r2SCAN gives YPdSn₃ (No. 107) a width of hyperbolic range of 0.00 eV and a mean interband ε2 from 800 to 2500 nm of 43.

r2SCAN predicts that Ca₄ScTa₃N₈ (No. 166) has a width of hyperbolic range of 0.00 eV and a mean interband ε2 from 800 to 2500 nm of 2.8.

r2SCAN gives Rh₂AuZn₈ (No. 12) a width of hyperbolic range of 0.00 eV and a mean interband ε2 from 800 to 2500 nm of 40.

r2SCAN predicts that Mg₄PdAg₃ (No. 123) has a width of hyperbolic range of 0.00 eV and a mean interband ε2 from 800 to 2500 nm of 20.